Simulation summary

r2SCAN+rVV10 gives As2Cs2Rb2Zn [R-3m] (at 300 K) a lattice thermal conductivity κL of 0.71 W/m·K, a kL (no isotope scattering) of 0.71 W/m·K, a lattice thermal conductivity at a grain size of 100 nm of 0.57 W/m·K, a lattice component of thermal diffusivity of 0.74 mm²/s, a volumetric heat capacity at constant volume of 0.96 MJ/(m³ K) and a heat-capacity-weighted anharmonic linewidth-to-frequency ratio in percent of 4.4.
r2SCAN gives GeSiON2 [Cm] a vibrational frequency with the highest IR intensity of 831 1/cm, a band strength A of the most intense IR absorption of 1129 km/mol, a ΣI_IR of 5092 km/mol and a maximum polar LO phonon wavenumber of 1135 1/cm.
HSE06+SOC predicts that holes in Bi2O6W [Pca21] (remark: The holes are so heavy that they may hop rather than move in bands, which the calculation assumes) has a thermopower at 900 K for a doping level of 1e+18 cm⁻³ of 835 uV/K, a thermopower at 900 K for a doping level of 1e+19 cm⁻³ of 637 uV/K, a thermopower at 900 K for a doping level of 1e+20 cm⁻³ of 439 uV/K and a thermopower at 900 K for a doping level of 1e+21 cm⁻³ of 241 uV/K.
r2SCAN gives AsTeTi [Immm] a Ti RMS displacement per axis at 298 K of 0.067 Å, an As RMS displacement per axis at 298 K of 0.074 Å and a Te RMS displacement per axis at 298 K of 0.070 Å.
r2SCAN gives AsCa2MgP [Cmc21] (remark: signs depend on the cell's orientation) an ionic contribution to the clamped EO tensor element r23 of 0.60 pm/V, an ionic contribution to the clamped EO tensor element r42 of 0.33 pm/V, an ionic contribution to the clamped EO tensor element r33 of -0.91 pm/V, an ionic contribution to the clamped EO tensor element r13 of 0.55 pm/V and an ionic contribution to the clamped EO tensor element r51 of -0.09 pm/V.
r2SCAN predicts that NiGaS2 [I212121] has an average Ni vibrational frequency ωav of 150 1/cm, an average Ga vibrational frequency ωav of 174 1/cm and an average S vibrational frequency ωav of 284 1/cm.
r2SCAN+U predicts that inverse spinel CoGa2O4 [Imma] (at 600 K) has a phononic part of the thermal conductivity for heat flow along the crystallographic a axis of 12 W/m·K, a b-axis lattice thermal conductivity of 12 W/m·K and a LTC along the c-axis of 12 W/m·K.
r2SCAN predicts that Cu [Fm-3m] has a Cu RMS displacement per axis at 298 K of 0.079 Å.
r2SCAN+rVV10 and r2SCAN gives BaMgSb2Sr [Cmc21] (remark: signs depend on the cell's orientation) a d15 of 2.0 pC/N, a d24 of 12.8 pC/N, a d31 of 3.1 pC/N, a d32 of 18.9 pC/N and a d33 of -34.3 pC/N.
HSE06 predicts that Na3OS3V [Cmc21] has an electronic part of the relative permittivity (εel) of 3.71, a RI of 1.93, a birefringence of 0.242, a normal-incidence reflectance below the band gap of 0.100 and an electronic polarizability αe of 19.1 Å³ per formula unit.
r2SCAN predicts that AlCaF6Li (LiCAF) (at 300 K) has a force from third-order IFCs as % of that from second-order IFCs at classical thermal displacements of 17, a four-phonon scattering as a percentage of all scattering of heat-carrying phonons of 7 and a percent of lattice heat conduction due to interband phonon tunneling of 14.
r2SCAN+U predicts that MnSiO3 [Pbcn] has a net magnetization of 0.0 μB/atom.
r2SCAN gives YMgAl [P-62m] a maximum phonon wavenumber of 330 1/cm, an average phonon frequency ⟨ω⟩ of 190 1/cm, a TD derived from the average phonon frequency of 365 K, a width of the widest forbidden frequency range between phonon bands of 0 1/cm, a phonon zero-point energy EZP of 35.4 meV per atom and a cV(298 K) of 0.494 J/g·K.
r2SCAN predicts that O7ScSi2Y [C2] has a ΔEf of -3.5 eV atom⁻¹.
r2SCAN and r2SCAN+rVV10 predicts that Cl4K2Pt [P4/mmm] has a maximum polar LO phonon wavenumber of 326 1/cm.
r2SCAN and r2SCAN+rVV10 gives AsS2 [C2] (remark: signs depend on the cell's orientation) an electronic part of the linear electro-optic coefficient r22 of 5.62 pm/V, an electronic part of the linear electro-optic coefficient r12 of -0.96 pm/V, an electronic part of the linear electro-optic coefficient r43 of 0.32 pm/V, an electronic part of the linear electro-optic coefficient r61 of -1.17 pm/V, an electronic part of the linear electro-optic coefficient r41 of 0.45 pm/V and an electronic part of the linear electro-optic coefficient r52 of 0.37 pm/V.